Crystal  Case  Method  Remark  ¹⁷O QCC (C_Q) [MHz]
amorphous phase of In-Ga-Zn-O with 2:1:2 cation stoichiometry  O atom (bonded to 3 In; 2.91 Å from the defect) at an O vacancy with one H 2.2 Å away (charge -1; as H on metal; the missing O was bonded to 3 In and 1 Ga; the metals nearest to the vacant site are Ga at 1.6 Å, In at 2.2 Å, In at 2.5 Å, In at 2.5 Å and Ga at 3.4 Å)  HSE06 on r²SCAN geometries  such values missed their lab check; a learned potential made the glass; it may ionize in a larger cell; metals trap two of the electrons, and in HSE06 such forms are almost never as stable as charge +1  6.30